First-principles data

## ScAl2 in P63/mmc
HSEsol+SOC results
atomic volume: 17.7 Å³ per atom

## TiNBr in R-3m, -3% uniaxial strain along [11-20], other dimensions held
r2SCAN+rVV10 results
elastic strain energy: 8.523 meV/atom
uniaxial stress (tension positive): -5.873 GPa